| Formula | Space group | Functional | Result |
|---|---|---|---|
| MgZnTe<sub>2</sub> | P3m1 | r²SCAN+rVV10 | pressure coefficient of the band gap dE_g/dP 77.2 meV/GPa; computed band gap volume deformation potential -3.38 eV; computed logarithmic volume derivative of the minimum direct bandgap -3.38 eV; hydrostatic bulk modulus 43.8 GPa |
| ZrNi<sub>4</sub>Rh | F-43m | r²SCAN | stiffness matrix element C<sub>11</sub> 342 GPa; stiffness matrix element C<sub>12</sub> 143 GPa; stiffness matrix element C<sub>44</sub> 107 GPa |
| NaLi3Fe2Ti2(PO4)6 | R3 | r²SCAN+U | volume per atom 11.8 A^3/atom |
| Ag<sub>4</sub>Zn | R-3m | r²SCAN | number of electrons in occupied 4d states per Ag atom 9.9; occupied Ag 4d band centre relative to E<sub>F</sub> -4.90 eV; number of electrons in occupied 3d states per Zn atom 10; occupied Zn 3d band centre relative to E<sub>F</sub> -7.79 eV |
| Y<sub>2</sub>SnS<sub>4</sub> | C2/m | r²SCAN+rVV10 shifted to the HSE06 gap | n at 589 nm along the indicatrix axis 20° from the crystallographic c axis 2.91; n (E ∥ b, λ = 589 nm) 2.97; real part of the refractive index at 589 nm with the electric field 45° off the a axis 3.36 |
| Nd2O2Se | P-3m1 | r²SCAN | density of states effective mass for electrons 0.99 m0; N<sub>c</sub> at 300 K 2.5e+19 per cm³; energy separation between the two lowest conduction bands 2.12 eV; effective hole mass 0.87 m0; hole density-of-states effective mass 2.0 m0; N<sub>V</sub> (300 K) 6.9e+19 per cm³ |
| C<sub>10</sub>H<sub>9</sub>N<sub>3</sub>O<sub>3</sub> | P-1 | r²SCAN+rVV10 | number of electrons in occupied 2p states per N atom 3.1; occupied N 2p band center relative to the valence band maximum -4.31 eV |
| FrBaSbS4 | P21/m | r²SCAN+rVV10 | number of electrons in occupied 5p states per Ba atom 6.0; occupied Ba 5p band center relative to the valence band maximum -11.68 eV; number of electrons in occupied 5s states per Sb atom 1.3; occupied Sb 5s band center relative to the valence band maximum -10.42 eV; number of electrons in occupied 5p states per Sb atom 2.6; number of electrons in occupied 3p states per S atom 4.9 |
| AcVAsO6 | P312 | r²SCAN+U | valence-band separation E<sub>v1</sub> − E<sub>v2</sub> within the VBM spin channel 1.59 eV |
| Ni<sub>5</sub>Zn<sub>2</sub>GaB<sub>2</sub> | P4/mbm | r²SCAN | magnitude of C<sub>Q</sub>(Ga) 9.10 MHz; Ga NQR frequency ν<sub>NQR</sub> (highest line) 4.55 MHz; principal EFG component V<sub>zz</sub> at the B site -0.66 ×10²¹ V/m²; EFG asymmetry parameter η at the B site 0.62; magnitude of C<sub>Q</sub>(B) 0.650 MHz; B NQR frequency ν<sub>NQR</sub> (highest line) 0.345 MHz |
| RhGe<sub>13</sub>Si<sub>17</sub>P | P1 | r²SCAN | mean Rh Bader volume 23.9 Å^3; mean Ge Bader volume 22.3 Å^3; mean Si Bader volume 19.5 Å^3; mean P Bader volume 23.1 Å^3 |
| C<sub>15</sub>H<sub>14</sub>O<sub>6</sub> | P2<sub>1</sub> | r²SCAN+rVV10 shifted to the HSE06 gap | zero-frequency electronic refractive index 1.68; high-frequency dielectric constant 2.81; refractive index n (λ = 589 nm) 1.70; long-wavelength Δn 0.146; Δn(589 nm) 0.163; Abbe no. 36 |
| kapellasite (Cu<sub>3</sub>Zn(OH)<sub>6</sub>Cl<sub>2</sub>) | - | r²SCAN+rVV10 | pressure coefficient of the band gap dE_g/dP 6.1 meV/GPa; computed band gap volume deformation potential -0.31 eV; computed logarithmic volume derivative of the minimum direct bandgap 0.22 eV; logarithmic derivative of the magnetic moment with respect to volume 0.01; hydrostatic bulk modulus 50.1 GPa |
| Cd2V2O7 | C2/m | r²SCAN | number of electrons in occupied 4d states per Cd atom 9.9; occupied Cd 4d band center relative to the valence band maximum -6.07 eV; number of electrons in occupied 3d states per V atom 2.9; occupied V 3d band center relative to the valence band maximum -3.16 eV; number of electrons in occupied 2p states per O atom 4.9; occupied O 2p band center relative to the valence band maximum -2.16 eV |
| CeRhPb | P-62m | r²SCAN | formation energy -0.74 eV/atom |
| CrRuIrGa | F-43m | r²SCAN | E<sub>hull</sub> 0.0 meV/atom; E<sub>coh</sub> per atom 5.33 eV/atom; density ρ 12.8 g/cm^3; heat of formation with spin-orbit effects included -0.382 eV/atom |
| RbTl<sub>2</sub>ZnBr<sub>5</sub> | I4/mcm | r²SCAN+rVV10 shifted to the HSE06 gap | direct optical absorption onset E<sub>onset</sub> at 1 μm⁻¹ 3.98 eV; computed offset of the absorption onset above the band gap 0.17 eV; direct optical absorption onset E<sub>onset</sub> at 10 μm⁻¹ 4.31 eV; direct optical absorption coefficient α at λ = 589 nm 0.00 per μm; ideal solar cell efficiency η (thickness L = 0.5 μm, direct absorption) 0.1 % |
| HfTi2Ni3PdAs4 | Pm | r²SCAN | formation energy -0.77 eV/atom |
| Na<sub>4</sub>SnS<sub>4</sub> | P-42<sub>1</sub>c | r²SCAN shifted to the HSE06 gap | direct optical absorption onset E<sub>onset</sub> at 1 μm⁻¹ 3.36 eV; computed offset of the absorption onset above the band gap 0.17 eV; direct optical absorption onset E<sub>onset</sub> at 10 μm⁻¹ 3.93 eV; direct optical absorption coefficient α at λ = 589 nm 0.00 per μm; ideal solar cell efficiency η (thickness L = 0.5 μm, direct absorption) 2.1 % |
| MnAgAuGa | P-4m2 | r²SCAN | Mn 3d projected DOS at the Fermi level (states/eV per Mn atom) 0.28; Ag 4d projected DOS at the Fermi level (states/eV per Ag atom) 0.036; Au 5d projected DOS at the Fermi level (states/eV per Au atom) 0.061; Ga 4s projected DOS at the Fermi level (states/eV per Ga atom) 0.055; Ga 4p projected DOS at the Fermi level (states/eV per Ga atom) 0.34 |
| YSiBO<sub>5</sub> | P3<sub>1</sub> | r²SCAN | number of electrons in occupied 4d states per Y atom 1.1; occupied Y 4d band center relative to the valence band maximum -3.18 eV; number of electrons in occupied 3p states per Si atom 0.9; occupied Si 3p band center relative to the valence band maximum -4.47 eV; number of electrons in occupied 2p states per B atom 1.0; occupied B 2p band center relative to the valence band maximum -6.06 eV |
| Ca<sub>3</sub>Ga<sub>3</sub>Al<sub>2</sub> | Cmcm | r²SCAN | Bader partial charge averaged over Ca sites 1.33 e; Bader partial charge averaged over Ga sites -1.64 e; Bader partial charge averaged over Al sites 0.47 e |
| Ir<sub>3</sub>S<sub>8</sub> | R-3 | r²SCAN | formation energy -0.44 eV/atom |
| MgZrIr<sub>2</sub> | P4/mmm | r²SCAN | g(E<sub>F</sub>) 0.17 per eV per atom |
| MnPd2Te6 | C2/m | r²SCAN+rVV10 | computed E<sub>gap</sub> 0.00 eV |
| C<sub>12</sub>H<sub>10</sub>Br<sub>2</sub>CdN<sub>4</sub>S<sub>2</sub> | C2/c | r²SCAN+rVV10 shifted to the HSE06 gap | n at 589 nm along the indicatrix axis 5° from the crystallographic c axis 1.86; refractive index nearly perpendicular to (100) at a wavelength of 589 nm 2.05; n (E ∥ b, λ = 589 nm) 2.30 |
| Sc<sub>6</sub>As<sub>2</sub>SeS<sub>3</sub> | C2/m | r²SCAN | principal EFG component V<sub>zz</sub> at the As site 0.52 ×10²¹ V/m²; EFG asymmetry parameter η at the As site 0.49; magnitude of C<sub>Q</sub>(As) 3.91 MHz; As NQR frequency ν<sub>NQR</sub> (highest line) 2.03 MHz; principal EFG component V<sub>zz</sub> at the Se site 1.81 ×10²¹ V/m²; EFG asymmetry parameter η at the Se site 0.04 |
| Fe<sub>2</sub>Ni<sub>21</sub>B<sub>6</sub> | Fm-3m | r²SCAN + SOC | net spin magnetization 0.47 T |
| Ba<sub>6</sub>Rh<sub>2</sub>Pt | P-31m | r²SCAN | net magnetic moment μ 0.10 Bohr magnetons per atom |
| Cs<sub>2</sub>S | P6<sub>3</sub>/mmc | r²SCAN+rVV10 | stiffness matrix element C<sub>11</sub> 38.7 GPa; stiffness matrix element C<sub>12</sub> 27.6 GPa; stiffness matrix element C<sub>13</sub> 8.7 GPa; stiffness matrix element C<sub>33</sub> 30.0 GPa; stiffness matrix element C<sub>44</sub> 12.0 GPa |
| NaZnInCl<sub>6</sub> | P-31c | r²SCAN + SOC | E<sub>g</sub> (r2SCAN+SOC) 4.30 eV |
| CaHBr2 | C2/m | HSE | computed E<sub>gap</sub> 6.13 eV |